Computed values

## RbBa2Hf2TaO9 (Cmcm, orthorhombic)
hybrid DFT (HSE06) results
calculated least direct gap: 3.57 eV

## Ag2SiO3 (P212121, orthorhombic)
hybrid DFT (HSE06) results
calculated least direct gap: 2.03 eV
calculated band gap with spin-orbit coupling: 2.01 eV

## InGa2Te3 (C2/m, monoclinic)
hybrid DFT (HSE06) results
calculated least direct gap: 1.88 eV

## BeSi4O9 (C2, monoclinic)
hybrid DFT (HSE06) results
calculated least direct gap: 7.79 eV

## Na3NiHfV3O12 (Ia-3)
hybrid DFT (HSE06) results
calculated least direct gap: 4.36 eV

## FeAs2O4 (P42/mbc, tetragonal)
r2SCAN+U+rVV10 results
calculated least direct gap: 2.22 eV

## HfTiO4 (P2/c)
hybrid DFT (HSE06) results
calculated least direct gap: 4.98 eV

## Bi2O3 (Pccn, orthorhombic)
hybrid DFT (HSE06) results
calculated least direct gap: 3.19 eV
calculated band gap with spin-orbit coupling: 3.11 eV
density: 8.06 g/cm³
energy above competing phases: -47 meV/atom
observed: Bi2O3 (α (bismite), P21/c): density = 9.371 g/cm³ (298 K, X-ray density); Bi2O3 (α, monoclinic, P21/c): band gap = 2.85 eV; Bi2O3 (β, tetragonal, P-421c): band gap = 2.58 eV

## MgBe4Se5 (I-4, tetragonal)
hybrid DFT (HSE06) results
calculated least direct gap: 4.07 eV
calculated band gap with spin-orbit coupling: 3.49 eV

## NaLiTlMgSbSe4 (R3m, rhombohedral)
DFT (r2SCAN) results
calculated least direct gap: 1.00 eV

## K2Ge2O5 (P21/c, monoclinic)
hybrid DFT (HSE06) results
calculated least direct gap: 4.94 eV
calculated band gap with spin-orbit coupling: 4.94 eV
density: 3.12 g/cm³
energy above competing phases: 6 meV/atom

## TaNClF (C2/m, monoclinic)
hybrid DFT (HSE06) results
calculated least direct gap: 3.70 eV
calculated band gap with spin-orbit coupling: 3.48 eV

## Sc2TiO5 (Cmc21, orthorhombic)
hybrid DFT (HSE06) results
calculated least direct gap: 5.03 eV

## low-BaSi2O5
hybrid DFT (HSE06) results
calculated least direct gap: 6.75 eV
density: 3.72 g/cm³
energy above competing phases: -3 meV/atom
observed: density = 3.7 g/cm³ (orthorhombic, 298 K)

## ordered HfGe0.5Si0.5O4 (I-4m2, tetragonal)
hybrid DFT (HSE06) results
calculated least direct gap: 6.87 eV

## Cs2Sc4O7 (C2/m, monoclinic)
r2SCAN+rVV10 results
calculated least direct gap: 4.24 eV